CoNiAgIr (Pmm2)
functional: HSE06
volume: 14.4 A^3/atom

Mg₄S₂SeTe (Cm)
functional: r2SCAN
lowest Γ-point phonon frequency excluding acoustic modes (imaginary reported as negative): 53.36 cm-1
mean electronic dielectric constant ε_∞: 4.258
static refractive index n(0) averaged over directions: 2.063

In₃B₂P₂Sb₃ (R3m)
functional: PBEsol
remark: without LO-TO splitting
highest-frequency Γ mode without LO–TO splitting: 525 cm-1

AlB2-type YB₂
functional: r2SCAN+D3(BJ)-ATM
density of electronic states g(E) within roughly 0.4 eV on either side of the Fermi level: 0.296 states/eV per atom
unscreened plasma energy averaged over polarisation directions: 5.231 eV
unscreened plasma energy in the basal plane: 5.430 eV
intraband plasma energy for polarisation parallel to the c axis: 4.810 eV
product of resistivity and electron mean free path, averaged over directions: 12.16 10⁻¹⁶ Ω m²
basal-plane ρλ: 11.10 10⁻¹⁶ Ω m²

SnBrI₃ (P2₁)
functional: HSE06+D3(BJ)
volume: 41.6 A^3/atom

MgZn₃Si₂O₈ (Cm)
functional: SevenNet-0+D3(BJ) (machine-learned potential)
E_form: -2.13 eV atom⁻¹

BaFe₂SbAs (I4mm)
functional: PET-OMat-S (machine-learned potential)
volume: 22.2 A^3/atom

B₅N₄P (I4̄)
functional: PET-OMAD-S (machine-learned potential)
elastic stiffness constant C44: 333.8 GPa
Poisson's ratio ν_H in the Hill approximation: 0.136
empirical Vickers hardness estimate: 42.28 GPa
speed of sound (longitudinal, polycrystalline): 14.04 km s⁻¹
S-wave velocity of the polycrystalline material: 9.118 km s⁻¹
Debye temperature Θ_D from the average sound velocity: 1560 K

InAl₄PAs₄ (R3m)
functional: PBEsol
remark: doubtful
mean electronic dielectric constant ε_∞: 10.02
static refractive index n(0) averaged over directions: 3.165

Pb₅S₄Te (R3̄m)
functional: HSE06
calculated VBM–CBM gap: 0.89 eV

Cd3ZnS4 (P-4m2)
functional: PET-MAD-S 1.6 (machine-learned potential)
volume: 23.8 A^3/atom

HfS₂ (Pca2₁)
functional: AM05
volume: 19.1 A^3/atom

SnSiO₄ (Cmmm), P = 15 GPa
functional: evGW@r2SCAN
calculated VBM–CBM gap: 6.23 eV

RbK₃Tl₂I₆ (C2)
functional: PBEsol
mean electronic dielectric constant ε_∞: 3.812
static refractive index n(0) averaged over directions: 1.953

ScZnAsO (R3̄m)
functional: r2SCAN
calculated VBM–CBM gap: 0.42 eV

orthorhombic CsPbBr₃, -0.8% [010] uniaxial strain
functional: DD-r2SCANH
calculated minimum direct band gap: 4.914 eV